DFT results

BEEF-vdW on rev-vdW-DF2 geometries run on bare Ni(111) substrate, ordered monolayer of the amine C6H7N (R-NH2 → RNH2*, R = phenyl), 3.21 × 10¹⁴ molecules/cm², 1 per cell (remark: not checked against measurements) finished: ΔE_rxn per molecule (vs uncoated surface + gas, negative if favourable) = -0.73 eV, work function of the bare surface = 5.28 eV